## bare wurtzite ZnO(101̄0), recoil ejection of Zn from the surface, single trajectory, Zn bonded to 3 O atoms of the slab and 0.34 Å lower than the highest atom, given 9.847 eV of kinetic energy along the outward normal, 1.34 nm² supercell, T = 0 K
r2SCAN molecular dynamics results
height gained by the zinc atom after 9.73 fs: 0.52 angstrom
height gained by the zinc atom after 20.5 fs: 1.05 angstrom
height gained by the zinc atom after 32.82 fs: 1.59 angstrom
height gained by the zinc atom after 45.03 fs: 2.03 angstrom
height gained by the zinc atom after 62.19 fs: 2.55 angstrom
height gained by the zinc atom after 83.18 fs: 3.06 angstrom